First-principles data

[rSCAN] NiPdTe₄ (space group #10), +2.25% shear strain between [001] and [010]: DOS within ~0.2 eV of EF = 0.461 states/eV per atom
[EAM (force field)] FePd2Cu (space group Fmmm) (remark: doubtful: it relaxed to a cell whose proportions differ from the given one's by over 8%): V/N = 13.4 Å³ per atom
[PBEsol] HfN₂O₄Sc₂Zr (space group #5): harmonic mean of the directional hole effective masses = 0.972 m_e, modulus of rigidity (Hill average) = 87.89 GPa, aggregate Young's modulus Y (VRH) = 229.0 GPa, Voigt-Reuss-Hill Poisson ratio ν_VRH = 0.302, longitudinal sound velocity vl (polycrystalline) = 7.104 km/s
[HSE06] PtPdNi4 (space group F-43m): V/N = 12.4 Å³ per atom